Computed values

formula	case	functional	remark	E_seg at the most stable segregation site, relative to a substitutional site in bulk NiSi2 (negative if bound) [eV]
S substituted for Ni at the Σ3 (111)[1-10] STGB in cubic fluorite-type NiSi2	1 solute atom per 0.88 nm²	RPBE	not checked against measurements; the solute relaxes over 1 Å off that site	-2.18